Q: What does r²SCAN give for Zn0.67Mg0.33O, layered hexagonal, buckling suppressed by constraint, Ga dopant on 12.5% and compensating V_cation on 6.25% of cation sites (stress-free, Zn23Mg16Ga6O48 SQS supercell, one configuration) (remark: not checked against measurements)?
A: The relative energy with respect to the wurtzite phase is 12.7 meV per formula unit.

Q: What does r²SCAN+rVV10 give for layered hexagonal Al0.67Sc0.33N (layers constrained to be planar) doped with 12.5% Mg on the cation sublattice and charge-compensated by 4.17% vacancies on the N sublattice (stress-free, Al26Sc16Mg6N46 SQS supercell, one configuration) (remark: not checked against measurements)?
A: The relative energy with respect to the wurtzite phase is 12.3 meV per formula unit.

Task: estimate the LDA result for graphitic-like hexagonal GaN (planarity enforced) with all-Sc cation columns along c making up 16.7% of the cation sites (no external stress, supercell composition Ga40Sc8N48) (remark: not checked against measurements).
Answer: relative energy with respect to the wurtzite phase 330.9 meV per formula unit

Q: What does GGA-PBEsol give for layered hexagonal phase of AlN with a dysprosium cation fraction of 16.7%, constrained to stay flat (stress-free, Al40Dy8N48 SQS supercell, one configuration) (remark: not checked against measurements)?
A: The relative energy with respect to the wurtzite phase is 203.9 meV per formula unit.

Task: estimate the r²SCAN result for layered hexagonal phase of AlN with an ytterbium cation fraction of 4.17%, constrained to stay flat (stress-free, Al46Yb2N48 SQS supercell, one configuration) (remark: not checked against measurements).
Answer: relative energy with respect to the wurtzite phase 225.0 meV per formula unit

Task: estimate the r²SCAN+rVV10 result for layered hexagonal (held flat) AlN with Si on 6.25% of the cation sites and compensating vacancies on 2.08% of the cation sites (stress-free, one quasi-random Al44Si3N48 cell) (remark: not checked against measurements).
Answer: relative energy with respect to the wurtzite phase 217.0 meV per formula unit

Q: What does HSE06 on r²SCAN+rVV10 geometries give for NaCl-type Al0.67Sc0.33N with 4.17% Ca and 4.17% Si substitution on the cation sublattice (stress-free, Al28Sc16Si2Ca2N48 SQS supercell, one configuration) (remark: the same calculation in r2SCAN+rVV10 missed its lab check)?
A: The relative energy with respect to the wurtzite phase is 149.0 meV per formula unit.

Q: What does r²SCAN give for rock salt AlN with Sc on 8.33% of the cation sites (stress-free, one quasi-random Al44Sc4N48 cell) (remark: the same calculation in r2SCAN+rVV10 missed its lab check)?
A: The relative energy with respect to the wurtzite phase is 293.2 meV per formula unit.

Q: What does LDA give for GaN, layered hexagonal, buckling suppressed by constraint, Si dopant on 12.5% and compensating V_cation on 4.17% of cation sites (stress-free, Ga40Si6N48 SQS supercell, one configuration) (remark: not checked against measurements)?
A: The relative energy with respect to the wurtzite phase is 422.7 meV per formula unit.

Task: estimate the r²SCAN+rVV10 result for AlN in the NaCl (B1) structure containing 25% scandium on the metal sites (stress-free, Al36Sc12N48 SQS supercell, one configuration) (remark: this method missed its lab check).
Answer: relative energy with respect to the wurtzite phase 157.7 meV per formula unit

Q: What does r²SCAN give for NaCl-type GaN with 33.3% Zn and 16.7% Nb substitution on the cation sublattice (stress-free, Ga24Zn16Nb8N48 SQS supercell, one configuration) (remark: the same calculation in r2SCAN+rVV10 missed its lab check)?
A: The relative energy with respect to the wurtzite phase is 532.6 meV per formula unit.

Q: What does r²SCAN give for sphalerite-type GaN with Si occupying 6.25% of the cation sublattice and compensating vacancies occupying 2.08% of it (stress-free, Ga44Si3N48 SQS supercell, one configuration) (remark: not checked against measurements)?
A: The relative energy with respect to the wurtzite phase is 20.3 meV per formula unit.